DFT results

| compound | symmetry | system | functional | result |
|---|---|---|---|---|
| Fe2Co5Ni5 | C2/m | under biaxial strain of -1% in the (010) plane | PBEsol+DMFT | largest screened d-shell local moment in the paramagnetic phase 2.143 μ_B; largest instantaneous d-electron local moment 2.530 μ_B |
| ordered MnGaAl0.5In0.5 | Pmm2 | Pmm2 site ordering, fraction of unlike pairs = 0% | PBEsol+DMFT | largest screened d-shell local moment in the paramagnetic phase 1.506 μ_B; largest instantaneous d-electron local moment 2.398 μ_B; ratio of the quasiparticle effective mass to the band mass 3.279 |
| Heusler MnCo2Ge | - | under biaxial strain of +1% in the (111) plane | PBEsol+DMFT | largest screened d-shell local moment in the paramagnetic phase 3.394 μ_B; largest instantaneous d-electron local moment 3.575 μ_B |
| Sr2Ru2CP2 | C2/m | in the Sr2Fe2CP2 lattice | PBEsol+DMFT | largest screened d-shell local moment in the paramagnetic phase 0.051 μ_B; largest instantaneous d-electron local moment 1.461 μ_B; ratio of the quasiparticle effective mass to the band mass 1.057 |
| TiPdPb | F-43m | - | PBEsol+DMFT | largest screened d-shell local moment in the paramagnetic phase 0.016 μ_B; largest instantaneous d-electron local moment 1.648 μ_B |
| TiTa4Mo | F-43m | - | PBEsol+DMFT | largest screened d-shell local moment in the paramagnetic phase 0.173 μ_B; largest instantaneous d-electron local moment 1.856 μ_B; ratio of the quasiparticle effective mass to the band mass 1.085 |
| Hf2TiSnTe6S2 | P2/m | - | PBEsol+DMFT | largest screened d-shell local moment in the paramagnetic phase 0.133 μ_B; largest instantaneous d-electron local moment 1.479 μ_B; ratio of the quasiparticle effective mass to the band mass 1.060 |
| MnFe2Ni8 | C2/m | +1.2% uniaxial strain along [100] | PBEsol+DMFT | largest screened d-shell local moment in the paramagnetic phase 3.366 μ_B; largest instantaneous d-electron local moment 3.563 μ_B |